At the DFT (PBEsol) level, lutetium nickel silicide (LuNi2Si2) [#139] (under biaxial strain of -2% in the (001) plane) shows a near-Fermi-level density of states (DOS, window half-width ≈ 0.2 eV) of 0.676 states/eV per atom, an E_strained − E_unstrained of 7.416 meV per atom and an average in-plane stress (σxx + σyy)/2 (tensile > 0) of -4.034 GPa.
According to DFT (PBE), cadmium nickel oxide (CdNiO2) [#156] (with the lattice vectors of CdZnO2) has a near-Fermi-level density of states (DOS, window half-width ≈ 0.2 eV) of 0.477 states/eV per atom, an average electron speed at the Fermi level of 1.779 10⁵ m/s, a spin polarization around the Fermi energy of -94.25 % and a maximum site-projected spin moment of 1.583 Bohr magnetons.
At the PW91 level, Nb2Cr2CN [#99] shows a near-Fermi-level density of states (DOS, window half-width ≈ 0.2 eV) of 0.407 states/eV per atom.
At the vdW-DF-cx level, manganese cobalt boride (MnCoB8) [#10] (+3% biaxial (001) strain at constant perpendicular cell length) shows a near-Fermi-level density of states (DOS, window half-width ≈ 0.2 eV) of 0.439 states/eV per atom, a spin polarization around the Fermi energy of -2.93 % and a maximum site-projected spin moment of 0.562 Bohr magnetons.
According to DFT (PBEsol), Co2PdMn [P21/m] has a near-Fermi-level density of states (DOS, window half-width ≈ 0.2 eV) of 1.416 states/eV per atom, a spin polarization around the Fermi energy of -15.77 % and a maximum site-projected spin moment of 1.441 Bohr magnetons.
According to AM05, PtNi3Al4 intermetallic [#6] has a near-Fermi-level density of states (DOS, window half-width ≈ 0.2 eV) of 0.351 states/eV per atom.
At the DFT (PBEsol) level, lithium cadmium hydride (LiCdH2) [#123] shows a near-Fermi-level density of states (DOS, window half-width ≈ 0.2 eV) of 0.174 states/eV per atom and an average electron speed at the Fermi level of 9.069 10⁵ m/s.
According to DFT (PBE), Co2NiSi6 [I4/mmm] (-1% biaxial strain in the (100) plane) has a near-Fermi-level density of states (DOS, window half-width ≈ 0.2 eV) of 0.245 states/eV per atom, an E_strained − E_unstrained of 2.814 meV per atom and an average in-plane stress (σxx + σyy)/2 (tensile > 0) of -3.304 GPa.
At the RPBE level, NiCu intermetallic [#221] (remark: doubtful) shows a near-Fermi-level density of states (DOS, window half-width ≈ 0.2 eV) of 1.211 states/eV per atom and a spin polarization around the Fermi energy of -46.18 %.
According to PBE+SOC, cerium ruthenium silicide (CeRu2Si2) [#139] has a near-Fermi-level density of states (DOS, window half-width ≈ 0.2 eV) of 1.200 states/eV per atom and a maximum site-projected spin moment of 0.215 Bohr magnetons.
According to DFT-LDA, D03 Cu3Al (with the lattice vectors of Ni3Al) has a near-Fermi-level density of states (DOS, window half-width ≈ 0.2 eV) of 0.243 states/eV per atom and an average electron speed at the Fermi level of 12.28 10⁵ m/s.
At the r2SCAN+rVV10 level, Ge2SbGaTe5 [#156] (under biaxial strain of -1.5% in the (0001) plane) shows a near-Fermi-level density of states (DOS, window half-width ≈ 0.2 eV) of 0.298 states/eV per atom.
According to DFT (PBEsol), W2MoGeSi5 [Cm] (+3% biaxial strain in the (100) plane, other dimensions held) has a near-Fermi-level density of states (DOS, window half-width ≈ 0.2 eV) of 0.130 states/eV per atom, an E_strained − E_unstrained of 40.24 meV per atom and an average in-plane stress (σxx + σyy)/2 (tensile > 0) of 14.74 GPa.
At the DFT (PBE) level, NiAuRuAl intermetallic [#47] (9 GPa) shows a near-Fermi-level density of states (DOS, window half-width ≈ 0.2 eV) of 0.832 states/eV per atom and an average electron speed at the Fermi level of 2.568 10⁵ m/s.
According to optB88-vdW, Ni2Zn2SbAs [#99] has a near-Fermi-level density of states (DOS, window half-width ≈ 0.2 eV) of 0.450 states/eV per atom.
At the rev-vdW-DF2 level, lead titanium selenide (PbTiSe3) [#160] (with the lattice vectors of PbTiS3) shows a near-Fermi-level density of states (DOS, window half-width ≈ 0.2 eV) of 0.387 states/eV per atom.
At the revPBE level, GaAlNSb [#25] shows a near-Fermi-level density of states (DOS, window half-width ≈ 0.2 eV) of 0.312 states/eV per atom and an average electron speed at the Fermi level of 7.486 10⁵ m/s.
At the DFT-LDA level, CoAuCu2Sn4 intermetallic [#10] (under biaxial strain of -1% in the (001) plane) shows a near-Fermi-level density of states (DOS, window half-width ≈ 0.2 eV) of 0.501 states/eV per atom.
According to DFT (r2SCAN), lanthanum palladium indium oxide (LaPdInO4) [#107] (remark: doubtful) has a near-Fermi-level density of states (DOS, window half-width ≈ 0.2 eV) of 0.058 states/eV per atom.
According to DFT (PBE), VGe2As [#160] has a near-Fermi-level density of states (DOS, window half-width ≈ 0.2 eV) of 0.641 states/eV per atom and an average electron speed at the Fermi level of 2.802 10⁵ m/s.
According to BLYP, WTiSi2 [Pmc21] has a near-Fermi-level density of states (DOS, window half-width ≈ 0.2 eV) of 0.722 states/eV per atom.
According to DFT (PBE), Cu3HgC [Pm-3m] (-1.2% biaxial strain in the (001) plane) has a near-Fermi-level density of states (DOS, window half-width ≈ 0.2 eV) of 0.305 states/eV per atom, an E_strained − E_unstrained of 2.786 meV per atom and an average in-plane stress (σxx + σyy)/2 (tensile > 0) of -3.035 GPa.
According to DFT (PBE), Ru2SbS [#25] has a near-Fermi-level density of states (DOS, window half-width ≈ 0.2 eV) of 0.531 states/eV per atom and an average electron speed at the Fermi level of 3.638 10⁵ m/s.
According to DFT (PBEsol), TaNbWSi6 [P2] has a near-Fermi-level density of states (DOS, window half-width ≈ 0.2 eV) of 0.299 states/eV per atom.